DFT results

1. cubic intermetallic Pt3Cd7 [Im-3m]: r2SCAN density 10.71 g/cm³, mean distance to the nearest neighbour 2.777 Å, lattice constant a 9.475 Å, mean distance from the Pt site to its 9 nearest neighbours 2.789 Å